Simulation summary

## PtCuPS2 (space group Cmc21)
PET-OMAD-S (machine-learned potential) results
volume per atom: 16.2 A^3/atom

## Sr2Zn3CdO6 (space group C2)
SevenNet-l3i5 (machine-learned potential) results
compression modulus: 107 GPa